DFT results

diamond cubic Si (Fd-3m), interstitial Y, charge 0, spin 3/2, about Td symmetry / PBEsol on HSE06 geometries (remark: the ground state is unsure; probably depends on the cell's size) / total silicon spin population: 2.70 electrons / total yttrium spin population: 0.30 electrons